Simulation summary

Within transition-state theory on optB88-vdW//r2SCAN+rVV10, tris(cyclopentadienyl)lanthanum adsorbed on a-HfO$_{2}$ with a surface OH coverage of 6.7 per nm² (1.19 nm² cell, gas at 10 Pa) (remark: not checked against measurements; one patch of a glass that a learned potential made) is found to have a log10 of the equilibrium fractional coverage of the molecular (non-dissociated) precursor state at 250 °C, ignoring its reactions of -0.1.